Computed values

## monoclinic HfO2 in P21/c, Lu on Hf's site, charge +1, spin 1, about C1 symmetry, nucleus: O with 3 Hf at 2.05 to 2.15 Å, 2.66 Å from the atom with the most spin
r2SCAN on HSE06 geometries results
remark: a lower, rearranged state exists
net unpaired spin inside the atomic Voronoi polyhedron: 0.076 electrons

## 4H-CSi, F–Al defect pair (F_i–Al_Si), 4H polytype, charge -1, spin 1/2, on the hexagonal site of Si, about C1 symmetry, nucleus: Si with 4 C at 1.83 to 1.89 Å, 1.83 Å from the atom with the most spin, mean of 2 alike
PBEsol on HSE06 geometries results
remark: this charge is never the stable one
net unpaired spin inside the atomic Voronoi polyhedron: 0.016 electrons